Computed values

r²SCAN predicts that Sn₂Pb₄STe₅ (P3m1) has a volume of 32.7 Å³/atom.
PET-OMat-S (machine-learned potential) predicts that Fe2ZnSi (P4/mmm) (+1.5% uniaxial strain along [001]) has a volume of 11.5 Å³/atom.